Computed values

r2SCAN+D3(BJ) predicts that a Nb_In center in Ti2InN MAX phase (site fraction 1/8) has a density of electronic states g(E) within roughly 0.4 eV on either side of the Fermi level of 0.524 states/eV per atom.

HSE06 gives a neutral Ti vacancy in TiPdNi4 in F-43m (24-atom cell, from the pure elements) (remark: doubtful: it includes the strain energy of another functional's geometry) a formation enthalpy of 5.23 eV.

HLE16 gives the (11-20) surface of GaB2P2Sb in P3m1 (9.0 Å film) a CBM depth below vacuum of 5.23 eV.

MACE-MPA-0 (machine-learned potential) gives an Y_Gd center in gadolinium silver silicide GdAgSi in P-62m, #189 (site fraction 1/9) a ΔE_sub of -0.08 eV.

r2SCAN predicts that γ′-Cu3Al has a density of electronic states g(E) within roughly 0.4 eV on either side of the Fermi level of 0.294 states/eV per atom.

mBEEF predicts that a Cl_S center (site 1 of 3) in palladium niobium sulfide PdNb2S6 in C2/m, #12 (site fraction 1/18) has a density of electronic states g(E) within roughly 0.4 eV on either side of the Fermi level of 0.173 states/eV per atom.

PBEsol gives Zr2MoN3 in C2/m a softest optical mode frequency at q = 0 (negative if unstable) of 169.8 1/cm.

PBEsol predicts that a neutral N_i center in intermetallic PtAu in P4/nmm, #129 (36-atom simulation cell) has a density of electronic states g(E) within roughly 0.4 eV on either side of the Fermi level of 0.741 states/eV per atom.

SOGGA gives a neutral V_Pt center in intermetallic Sc4PtAu3 in Pmmm, #47 (32-atom simulation cell) a density of electronic states g(E) within roughly 0.4 eV on either side of the Fermi level of 0.799 states/eV per atom.

MACE-MPA-0 (machine-learned potential) gives Ni2CoCu5Al8 in Amm2 a v_t (polycrystal) of 2.697 km/s and a θ_D from the mean sound velocity of 388.6 K.

r2SCAN+rVV10 predicts that As substituting for Sb in In4P3Sb in Amm2 (1 in 4) (remark: doubtful: it includes the strain energy of another functional's geometry) has a ΔE_sub of -0.55 eV.

TM gives a C_N center (site 3 of 8) in yttrium scandium indium nitride Y2Sc5InN8 in R3m, #160 (site fraction 1/24) (remark: doubtful: the moment doesn't fit the electron count, so bands are partly filled on this k-mesh) a total magnetization of the cell of 0.768 Bohr magnetons and a maximum spin magnetic moment on a single atom of 0.221 Bohr magnetons.

revTPSS predicts that a Sn_As center (next to 1 Al and 3 Ga) in indium gallium aluminum arsenide InGaAlAs3 in P3m1, #156 (site fraction 1/12) has a ΔE_sub of 1.50 eV.

HSE06 gives the (10-10) surface of Sc2Mn3Ge in P63/mmc (12.7 Å film) a density of electronic states g(E) within roughly 0.2 eV on either side of the Fermi level of 0.356 states/eV per atom, a spin polarisation in the vicinity of the Fermi level of -32.04 % and a maximum spin magnetic moment on a single atom of 4.151 Bohr magnetons.

r2SCAN-L gives a Sn_Zr center in zirconium zinc nitride Zr2ZnN in R-3m, #166 (site fraction 1/14) a density of electronic states g(E) within roughly 0.4 eV on either side of the Fermi level of 0.474 states/eV per atom.

HSE06 gives the (10-10) face of titanium palladium silicide TiPdSi in P-62m, #189 (slab thickness = 3.7 Å) (remark: doubtful: it includes the strain energy of another functional's geometry) a γ_surf of 2.07 J m-2.

HISS gives a Sb_Bi center in calcium scandium bismuth oxide Ca2ScBiO6 in P2_1/c, #14 (site fraction 1/4) a calculated largest energy gap near the Fermi level of 4.572 eV and a calculated gap between the highest occupied and lowest unoccupied levels of 4.572 eV.

vdW-DF predicts that the (100) face of scandium nickel phosphide ScNi2P2 in I4/mmm, #139 (slab thickness = 3.7 Å) (remark: doubtful: it includes the strain energy of another functional's geometry) has a γ_surf of 1.53 J m-2.

PBEsol+SOC predicts that the uranium cobalt phosphide UCoP2 in P4/nmm, #129 has a density of electronic states g(E) within roughly 0.2 eV on either side of the Fermi level of 1.663 states/eV per atom, a maximum spin magnetic moment on a single atom of 0.958 Bohr magnetons and a largest absolute orbital contribution to an atom's magnetic moment of 1.137 Bohr magnetons.

LDA predicts that a Hf_Ti center in titanium platinum phosphide TiPt5P in P4/mmm, #123 (site fraction 1/4) has a density of electronic states g(E) within roughly 0.4 eV on either side of the Fermi level of 0.585 states/eV per atom.

BLYP predicts that a neutral V_Si center (site 4 of 5) in MoSi5C6 in P3m1, #156 (48-atom simulation cell) has a density of electronic states g(E) within roughly 0.4 eV on either side of the Fermi level of 0.227 states/eV per atom.

r2SCAN predicts that a Fe_Si center in high-pressure clinoenstatite (magnesium metasilicate) in C2/c, #15 (dopant: Fe, 25%) has a total magnetization of the cell of 4 Bohr magnetons and a maximum spin magnetic moment on a single atom of 3.045 Bohr magnetons.

HSEsol gives Cu3NiTe2Se2 in Cmm2, #35 (remark: doubtful: the cells may differ in a second way, such as a distortion that only some of them made, so their differences needn't come from the stated change) a density of electronic states g(E) within roughly 0.4 eV on either side of the Fermi level of 0.408 states/eV per atom.

PBEsol gives Pb7S6Te in R-3m, #166 an incompressibility of 57 GPa.

HISS+SOC predicts that RaZnPF in P4/nmm, #129 has a calculated largest energy gap near the Fermi level of 1.304 eV, a calculated gap between the highest occupied and lowest unoccupied levels of 1.304 eV, a G_Hill of 33.46 GPa, an aggregate Young's modulus Y (VRH) of 84.30 GPa, a C11 of 111.1 GPa and a C12 of 29.48 GPa.

WC gives a neutral V_Ru center in intermetallic Sc3RuAg2 in P4/mmm, #123 (pure-element reservoirs, 24-atom supercell) (remark: doubtful: it includes the strain energy of another functional's geometry) a formation enthalpy of 2.16 eV.

r2SCAN+D3(BJ) gives a Pb_Nb center in 1T-niobium ditelluride (dopant: Pb, 11.1%) (remark: doubtful: the cells may differ in a second way, such as a distortion that only some of them made, so their differences needn't come from the stated change) a density of electronic states g(E) within roughly 0.4 eV on either side of the Fermi level of 0.481 states/eV per atom.

HISS gives a free-standing 2D crystal of zinc molybdenum fluoride ZnMoF6 a CBM depth below vacuum of 5.29 eV.

LDA predicts that the (010) surface of Cs2Cd2OSe2 in C2/m (10.8 Å film) has a CBM depth below vacuum of 3.19 eV.

r2SCAN gives a S_Se center in shandite-type Ni3In2Se2 (site fraction 1/8) a density of electronic states g(E) within roughly 0.4 eV on either side of the Fermi level of 0.469 states/eV per atom.

r2SCAN+SOC predicts that a Ti_In center (6-fold site) in magnesium cadmium indium oxide MgCdIn4O8 in C2/m, #12 (site fraction 1/8) (remark: doubtful: it includes the strain energy of another functional's geometry) has a ΔE_sub of -3.38 eV.

r2SCAN gives P substituting for S (site 5 of 6) in Mg3CdZn2S6 in R3m (1 in 18) a ΔE_sub of 2.62 eV.